Calculated properties

Ag5F3I2 (Immm) (at 1.5 GPa) was studied in PBE+D3(BJ), where its cell volume per atom equals 18.8 Å^3/atom.

Within DFT (LDA), ZrMoSe4 (P-6m2) is found to have a cell volume per atom of 21.3 Å^3/atom.

Within DFT-PBEsol, BeZn2S2Se (P3m1) is found to have a cell volume per atom of 18.6 Å^3/atom.

InGaNAs (R3m) (under biaxial strain of -2% in the (11-20) plane) was studied in DFT-PBEsol, where its cell volume per atom equals 18.4 Å^3/atom.

Within r²SCAN+D3(BJ), SrCa2F6 (I4/mmm) (under biaxial strain of -1% in the (001) plane) is found to have a cell volume per atom of 14.0 Å^3/atom.

MgGeO2 (P4mm) was studied in DFT (LDA), where its cell volume per atom equals 14.3 Å^3/atom.

Within PET-OMat-S+D3(BJ) (machine-learned potential), Ge2CO6 (C222) (at 5 GPa) is found to have a cell volume per atom of 12.6 Å^3/atom.

Within MACE-MPA-0 (machine-learned potential), Pb2SbNbO6 (Amm2) is found to have a cell volume per atom of 19.8 Å^3/atom.